Calculated properties

- defect chalcopyrite CdGa2Se4 (I-4): HSE06 calculated least direct gap 2.44 eV [experimental value: smallest direct gap = 2.43 eV (optical absorption)]
- VCrSi₄ (F222, No. 22): r2SCAN calculated band gap 0.00 eV
- ScHCl (R3̄m, No. 166): r2SCAN+rVV10 formation energy -1.61 eV per atom
- K₂LiNbO₄ (P2₁, No. 4): G0W0 with spin-orbit coupling calculated band gap 7.03 eV
- LuNbO₄ (P2/c, No. 13): r2SCAN net magnetic moment 0.00 μB per atom
- Rb₂ScInO₄ (Pmma, No. 51): a model fitted to full electron-phonon transport (PBEsol, on bands fitted to HSE06's) best power factor with electrons, as a mean over directions, by a model fitted to full matrix elements 2.4 μW/(cm K²)
- Pb₂Sn₂S₃I₂ (P3̄m1, No. 164): r2SCAN+rVV10 hole mass in the heaviest direction 0.31 mₑ, holes' distance to the next band at their edge 0.81 eV, electrons' least distance to the next band, among the states near their edge 0.78 eV, holes' least distance to the next band, among the states near their edge 0.59 eV, mean hole mass within the layers 0.16 mₑ
- Ti2Mo3Si3 (P1): r2SCAN+rVV10 spin polarisation of the current, negative for the minority spin 0.0 %, Fermi velocity 1.69 10⁵ m/s, lowest plasma frequency of any direction 1.56 eV, resistivity times mean free path 30.6 10⁻¹⁶ Ω m², resistivity times mean free path, along the best axis 27.5 10⁻¹⁶ Ω m², resistivity times mean free path, along the worst axis 35.2 10⁻¹⁶ Ω m²